Simulation summary

Q: What does r²SCAN give for NbTiGe2 (#65) (under biaxial strain of -1.5% in the (001) plane)?
A: The density of states within about 0.2 eV of the Fermi energy is 0.469 states/eV per atom, the ⟨vF⟩ is 4.475 10⁵ m/s, the strain energy Es is 4.347 meV atom⁻¹ and the mean in-plane stress σ∥ (positive = tensile) is -2.826 GPa.

Task: estimate the GGA-PBEsol result for TiZrSrBaO6 (#82).
Answer: volumetric mass density 5.772 g/cm³, average nearest-neighbor distance ⟨dNN⟩ 2.134 angstrom, a-axis length 5.708 angstrom, unit-cell parameter c 8.123 angstrom and mean Zr-site bond distance (CN = 6) 2.088 angstrom

Task: estimate the r²SCAN result for MoWCo2O8 (#12).
Answer: magnetic moment 0.50 μB per atom

Q: What does HSE06@PBE give for Bi2Sb2Se3Te3 (#8) (under 1.5 GPa pressure)?
A: The calculated min. direct gap is 0.398 eV.